DFT results

[HSE06] CsYS2 (space group #194): calculated band gap = 3.15 eV
[HISS] AlB2-type ZrB2 (space group P6/mmm): calculated band gap = 0.00 eV
[r²SCAN+rVV10] Zr2VFe3 (space group #166), under 4 GPa (remark: doubtful): calculated band gap = 0.00 eV
[sX-LDA] ordered TaSe0.75S1.25 (space group #156), in the Pd4Se3S5 lattice: calculated band gap = 0.00 eV
[TM] Sc2SnSe4 (space group #227), in the Sc2GeSe4 lattice: calculated band gap = 0.38 eV
[HSE06] Cs6B2AsP3 (space group #1): calculated band gap = 2.35 eV
[HSE06] SrAl2C2 (space group #164), (0001) biaxial strain, ε∥ = +2.4%, ε⊥ = 0: calculated band gap = 1.15 eV
[M06-2X] Al6PAs5 (space group #115): calculated band gap = 4.02 eV